First-principles data

optB88-vdW gives Al<sub>3</sub>GaP<sub>4</sub> [P-43m, #215] an alloy formation enthalpy from the F-43m parent compounds GaP and AlP of 1.739 meV atom⁻¹.